Computed values

clean Ir(111) surface, N atom (in C2H6N; bonded to 2 C, and to Ir of the surface) of the adsorbed product of the step Ta(NMe2)5 → Ta(NMe2)4* + NMe2*, coverage 0.98 per nm² | r²SCAN+rVV10 (remark: the product may have lower forms) | N–C bond length: 1.44 Å | distance from adsorbate N to the bonded surface Ir atom: 1.97 Å | z − z(top heavy atom of the adsorbate-free surface): 2.1 Å
hydroxylated wurtzite ZnO(0001), with 5.6 bridging OH per nm², N atom (bonded to 2 C, and to Zn of the surface) of intact adsorbed pyridine, coverage 0.92 per nm² | r²SCAN+rVV10 (remark: the slab has an unscreened polarization field; a bond of the surface opens) | N–C bond length: 1.34 Å | distance from adsorbate N to the bonded surface Zn atom: 2.12 Å | z − z(top heavy atom of the adsorbate-free surface): 0.7 Å
hydroxylated α-Al2O3(0001), with 15.3 bridging OH per nm², N atom (in C10H24N3W; bonded to 2 C and W) of the adsorbed product of the step O-H* + W(NtBu)2(NMe2)2 → O-W(NtBu)2(NMe2)* + HNMe2, coverage 0.73 per nm² | r²SCAN+rVV10 (remark: the product may have lower forms) | N–C bond length: 1.44 Å | N–W bond length: 2.02 Å | z − z(top heavy atom of the adsorbate-free surface): 2.5 Å
a-InGaZnO4 with OH coverage of 6.9 nm⁻², N atom (in C7H12NOZr; bonded to 2 C and Zr, and to Ga of the surface) of the adsorbed product of the step O-Zr(C5H5)(NMe2)2* + H2O → O-Zr(C5H5)(NMe2)(OH)* + HNMe2 (earlier: ZrCp(NMe2)3 binds at O-H and loses NMe2 as HNMe2), coverage 0.86 per nm² | r²SCAN+rVV10 (remark: one small patch, and a learned potential made the glass; the surface is metastable, as it has a lower form; the product may have lower forms) | N–C bond length: 1.48 Å | N–Zr bond length: 2.40 Å | distance from adsorbate N to the bonded surface Ga atom: 1.96 Å | z − z(top heavy atom of the adsorbate-free surface): 0.8 Å
bare (001) surface of monoclinic HfO2, N atom (in C2H6N; bonded to 2 C, and to Hf of the surface) of reacted SiH(NMe2)3 (split into C4H13N2Si (on Hf and O) and C2H6N (on Hf)), coverage 0.95 per nm² | r²SCAN+rVV10 (remark: the surface is metastable, as it has a lower form; other products may be lower) | N–C bond length: 1.45 Å | distance from adsorbate N to the bonded surface Hf atom: 2.03 Å | z − z(top heavy atom of the adsorbate-free surface): 0.9 Å
pristine TiN(100), N atom (in C2H6N; bonded to 2 C, and to Ti of the surface) of the adsorbed product of the step Hf(NMe2)3* → Hf(NMe2)2* + NMe2* (earlier: Hf(NMe2)4 dissociates at its bond to NMe2), coverage 0.86 per nm² | r²SCAN+rVV10 (remark: the program warned about the relaxation's electronic state; the product may have lower forms) | N–C bond length: 1.44 Å | distance from adsorbate N to the bonded surface Ti atom: 1.97 Å | z − z(top heavy atom of the adsorbate-free surface): 2.1 Å
β-Si3N4 (0001) facet functionalized with NH2 at 6.0/nm² and NH at 6.0/nm², N atom (in a molecule with no bond to the surface; bonded to 2 C and Hf; one of 4 alike) of intact adsorbed Hf(NEt2)4, coverage 0.67 per nm² | r²SCAN+rVV10 | N–C bond length: 1.46 Å | N–Hf bond length: 2.05 Å | z − z(top heavy atom of the adsorbate-free surface): 3.1 Å
clean (100) surface of germanium with p(2×2) ordering of buckled dimers, N atom (in C4H10N; bonded to 2 C, and to Ge of the surface) of the adsorbed product of the step SiH2(NEt2)2 → SiH2(NEt2)* + NEt2*, coverage 0.78 per nm² | r²SCAN+rVV10 (remark: the product may have lower forms) | N–C bond length: 1.46 Å | distance from adsorbate N to the bonded surface Ge atom: 1.87 Å | z − z(top heavy atom of the adsorbate-free surface): 1.4 Å